Computed values

Q: What does r²SCAN give for tetragonal AlB4N5 [I-4m2, tetragonal] (-2.25% biaxial strain in the (001) plane)?
A: The lowest ω_opt(Γ) (< 0 if imaginary) is 249.3 cm⁻¹, the average high-frequency dielectric constant is 4.524, the long-wavelength index of refraction (isotropic average) is 2.127 and the optical anisotropy Δn (ne − no) is 0.037.

Q: What does HSE06 give for Ag3BiSe4 [I-42m]?
A: The lowest ω_opt(Γ) (< 0 if imaginary) is 19.65 cm⁻¹.

Task: estimate the PBEsol result for rhombohedral Na3LuCl6 [R3, rhombohedral].
Answer: lowest ω_opt(Γ) (< 0 if imaginary) 73.04 cm⁻¹, average high-frequency dielectric constant 2.722, long-wavelength index of refraction (isotropic average) 1.650 and optical anisotropy Δn (ne − no) 0.001

Task: estimate the HSE06 result for monoclinic Pb3SnSSe3 [Cm, monoclinic].
Answer: lowest ω_opt(Γ) (< 0 if imaginary) 20.66 cm⁻¹

Q: What does r²SCAN give for rhombohedral CdHg2Zn2Se5 [R3m, rhombohedral]?
A: The lowest ω_opt(Γ) (< 0 if imaginary) is 16.18 cm⁻¹.

Task: estimate the PET-OMat-S (machine-learned potential) result for orthorhombic ScIr2CuB2 [Cmmm, orthorhombic].
Answer: lowest ω_opt(Γ) (< 0 if imaginary) 54.18 cm⁻¹

Q: What does PBEsol give for orthorhombic LaYMo2N6 [Amm2, orthorhombic] (-2.25% biaxial strain in the (010) plane, other dimensions held)?
A: The lowest ω_opt(Γ) (< 0 if imaginary) is 85.60 cm⁻¹.

Q: What does SevenNet-l3i5 (machine-learned potential) give for MgHgSe2 [P3m1]?
A: The lowest ω_opt(Γ) (< 0 if imaginary) is 21.67 cm⁻¹.

Q: What does r²SCAN give for tetragonal CaSr3S4 [P4/mmm, tetragonal] (+3% biaxial strain in the (100) plane)?
A: The lowest ω_opt(Γ) (< 0 if imaginary) is 62.39 cm⁻¹, the average high-frequency dielectric constant is 4.282 and the long-wavelength index of refraction (isotropic average) is 2.069.

Q: What does HSE06 give for cubic InRhPdZn [F-43m, cubic] (on the lattice of CdRhPdZn)?
A: The lowest ω_opt(Γ) (< 0 if imaginary) is 140.2 cm⁻¹.

Task: estimate the optPBE-vdW result for In3Ga [Pm-3m].
Answer: lowest ω_opt(Γ) (< 0 if imaginary) 43.31 cm⁻¹

Task: estimate the r²SCAN result for hexagonal Al4SiC4.
Answer: lowest ω_opt(Γ) (< 0 if imaginary) 84.84 cm⁻¹